First-principles data

Au2SiSb [R-3m] by DFT-PBEsol → bulk elastic modulus 114 GPa
Cd2MnS3 [P6_3mc], +1% biaxial strain in the (11-20) plane by PBEsol+DMFT (remark: not the ground state) → largest paramagnetic-state d-shell local moment at long times 4.821 μ_B, largest instantaneous d-shell moment m_inst 4.839 μ_B
ZrMo2O8 [C2/m], +2.25% shear strain between [100] and [010] by rVV10 (remark: without LO-TO splitting) → highest Γ-point phonon frequency 955 cm^-1
SiS2F5 [C2/m], on the lattice of SiSe2F5 by rVV10 → density of states within about 0.2 eV of the Fermi energy 0.195 states/eV per atom
NbMoN [Pmn2_1] by hybrid DFT (HSE06) → calculated energy gap 0.0 eV
Pt2Cu [C2/c] by DFT (r2SCAN) → theoretical density 17.68 g/cm^3, ⟨d_NN⟩ 2.700 angstrom, cell length a 4.699 angstrom, lattice parameter b 8.199 angstrom, lattice parameter c 4.688 angstrom, conventional unit-cell parameter β 109.3 deg
cooperite (PtS) by DFT (r2SCAN) → G_VRH 35.60 GPa, E_Hill 98.71 GPa, elastic stiffness constant C11 214.8 GPa, elastic stiffness constant C12 58.20 GPa, elastic stiffness constant C13 128.0 GPa, elastic stiffness constant C33 322.6 GPa
In4Ge2TeS [I-4] by hybrid DFT (HSE06) → maximum zone-centre vibrational frequency of the computational cell 246.1 cm^-1, alloy formation enthalpy from the I-42d parent compounds In2GeTe and In2GeS 16.96 meV atom⁻¹
RbHI2 [I4/mcm], on the lattice of CsHI2 by MACE-MPA-0 (machine-learned potential) (remark: without LO-TO splitting) → highest Γ-point phonon frequency 824 cm^-1
GeSi5C2 [Amm2], at 4.5 GPa by DFT (r2SCAN) → density of states within about 0.2 eV of the Fermi energy 0.075 states/eV per atom
PbZn3TeSe2S [Pm] by BEEF-vdW → formation energy from the elements -0.6 eV per atom
Os4Si3Ge [R3] by MS-PBEl → electron effective mass 1.43 m0